First-principles data

According to GLLB-SC, BeLi2Se4Sn in I-4, #82 (1.5 GPa) has a hole mass (harmonic mean over directions) of 0.644 m_e.